## monoclinic ZrO<sub>2</sub> [P2<sub>1</sub>/c, #14], substitutional gold impurity at the zirconium site (AuZr), total magnetic moment 1 μB for q = +2 and 0 μB for q = +1, metastable configuration at q = +1
DFT-HSE06 results
remark: such values missed their lab check
effective phonon energy at charge +2, +2/+1 configuration coordinate: 34 meV
E<sub>rel</sub> (q = +1, from the q = +2 geometry): 1.18 eV
Huang-Rhys parameter for charge state +1, from the relaxed geometry of charge state +2: 27
effective phonon energy at charge +1, +2/+1 configuration coordinate: 38 meV
emission FWHM at 0 K for electron capture in charge state +2: 0.56 eV